Compound & Symmetry & Case & Functional & Remark & Result \\
\hline
ferroelectric LiNbO3 & R3c & Cr on Li's site & hybrid DFT (HSE06) & further charges may be stable & ZPL position for electron capture by a center of charge +3 3.58 eV; relaxation energy for electron capture in charge state +3 1.16 eV; mean phonon energy ħω for electron capture at q = +3 80 meV; lower bound on the Huang–Rhys factor S for electron capture in charge state +3 14.5; configuration-coordinate crossing-point barrier for electron capture by the +3 charge state 1.26 eV; vertical emission energy for radiative electron capture by the +3 state 2.42 eV \\
Y2CoCrO6 & P21/c & (11-3) surface, ending in 3 O over O & r2SCAN+U & - & O surface-atom displacement along the outward normal, referenced to the slab center -0.15 Å \\